c-Si, nearest-neighbor C<sub>i</sub>–Sb<sub>Si</sub> pair, charge 0, spin 1/2, about Cs symmetry, nucleus: Si with 1 C at 1.77 Å, 2 Si at 2.31 Å and 1 Sb at 2.67 Å, 2.74 Å from the atom with the most spin
functional: PBEsol on HSE06 geometries
net unpaired spin inside the atomic Voronoi polyhedron: 0.017 electrons